Computed values

Task: estimate the r²SCAN+U result for MgV(CO3)2 (R-3) (at 600 K).
Answer: third-order anharmonic force in classically sampled thermal configurations as a percent of the harmonic force 17, percent of heat-carrying phonon scattering due to four-phonon processes 17 and coherence contribution to lattice thermal conductivity in percent 6

Task: estimate the r²SCAN+rVV10 result for AgSbS2 (Pnma) (temp. 300 K).
Answer: phonon frequency below which 50% of the heat is carried for a grain size of 100 nm 33 1/cm and phonon frequency below which 90% of the heat is carried for a grain size of 100 nm 163 1/cm

Q: What does HSE give for GdCrO4 (I4122)?
A: The ε_∞ is 4.13, the optical refractive index is 2.03, the n_max − n_min is 0.216, the sub-gap reflectivity R is 0.116 and the clamped-ion polarisability is 9.94 Å³ per formula unit.

Task: estimate the r²SCAN+U result for CsMnGa2(PO4)3·2H2O (C2/c).
Answer: one-dimensional rms displacement of Cs atoms at 298 K 0.135 Å, one-dimensional rms displacement of Mn atoms at 298 K 0.094 Å, one-dimensional rms displacement of Ga atoms at 298 K 0.072 Å, one-dimensional rms displacement of H atoms at 298 K 0.179 Å, one-dimensional rms displacement of P atoms at 298 K 0.076 Å and one-dimensional rms displacement of O atoms at 298 K 0.106 Å

Q: What does r²SCAN+rVV10 and r²SCAN give for SrGeSe3 (C2/m)?
A: The wavenumber ν̃ of the most intense IR line is 316 1/cm, the intensity of the strongest infrared line is 270 km/mol, the summed IR intensity ΣI_IR is 973 km/mol and the maximum polar-mode LO frequency ω_LO is 339 1/cm.

Q: What does r²SCAN give for Ag2Sc2TiS6 (P-31m)?
A: The total (electronic + ionic) dielectric constant is 35.

Task: estimate the r²SCAN result for Ca2P2S6 (P21/c) (temp. 300 K).
Answer: phonon frequency below which 50% of the heat is carried 46 1/cm and phonon frequency below which 90% of the heat is carried 129 1/cm

Task: estimate the r²SCAN result for melilite-type Y2Be2GeO7.
Answer: total (electronic + ionic) dielectric constant 12